r2SCAN+rVV10//rev-vdW-DF2 gives the reaction Ru(acac)3* + H* → Ru(acac)2* + Hacac* on Ru(10-11) (Hacac: acetylacetone (enol), acac: acetylacetonate) (remark: this method puts whole depositions too far uphill; close to its periodic image, so may depend on the cell's size) a reaction energy with each species adsorbed separately of 0.21 eV.
rev-vdW-DF2//r2SCAN+rVV10 predicts that the reaction [C4H4N]* + HfCl4 → Cl* + [C4H4N]HfCl3* at a full inhibitor layer of pyrrole (bound by pyrrole → C4H4N* + ½ H2; 4.0 per nm²) on Cu (111), bare (1.48 nm² cell) (remark: not checked against measurements; an unconfirmed saddle) has an E_TS − E(separated reactants) of -0.66 eV and an activation barrier relative to the adsorbed state of 0.25 eV.
LAK on r2SCAN geometries predicts that an O atom (bonded to 3 In and 1 Zn at 2.04 to 2.23 Å) in In-Ga-Zn oxide (amorphous, 2:1:1 metal atomic ratio) (defect-free, quenched sample 6) (remark: such values missed their lab check; a learned potential made the glass) has a nuclear quadrupole coupling constant C_Q of ¹⁷O of -1.69 MHz.
HSE06 gives an O vacancy near the interface of Al2O3 on GaN(0001) (3.6 Å into the amorphous Al2O3 from interface 1, the Ga face, (0001), of GaN against Al2O3, at a site bonded to 3 Al) (remark: one site in one model; a lower structure may be missing; this method missed its lab check) a disproportionation energy U_eff for 2 D^q → D^(q+1) + D^(q−1), q = +1 of -0.13 eV.